Computed values

We ran ωB97X-D3(BJ) on gaseous CrF (name: chromium monofluoride) and found that its d(Cr–F) is 1.800 angstrom. When gaseous CrF4⁺ (doublet, cation of: chromium tetrafluoride) is calculated with ωB97X-D3(BJ), the central atom–ligand distance d(Cr–F) is 1.631 angstrom, the smallest fluorine–chromium–fluorine angle is 105 degrees and the largest ∠F–Cr–F is 112 degrees.